Calculated properties

Ti4Ru5Ni in P4/mmm, (110) biaxial strain, ε = -1.5% by PET-OMat-S (machine-learned potential) → elastic strain energy 7.574 meV per atom, average in-plane stress (tensile positive) -5.901 GPa
InGaAlSb3 in Imm2, uniaxial strain ε = -1% along [001] by PBEsol (remark: without LO-TO splitting) → highest optical phonon frequency at Γ 314 cm⁻¹
21R-SiC, under uniaxial strain of +4.5% in the [0001] direction, other dimensions fixed by PBEsol → calculated direct gap Eg,dir 2.812 eV [measured: unstrained SiC (cubic, F-43m): smallest direct gap 6.0 eV (300 K)]
InScN2 in P-4m2, biaxially strained by +1% in the (001) plane, cell otherwise fixed by PBEsol (remark: without LO-TO splitting) → highest optical phonon frequency at Γ 571 cm⁻¹